First-principles data

At the PW91 level, MoP (molybdenum phosphide) (P6$_3$/mmc) shows a density of states within about 0.2 eV of the Fermi level of 0.431 states/eV per atom and a mean Fermi velocity of 5.966 10⁵ m/s.

At the LDA level, the (11-20) surface of AlNbN2 (R-3m) (4.3 Å film) shows a work function of 4.2 eV.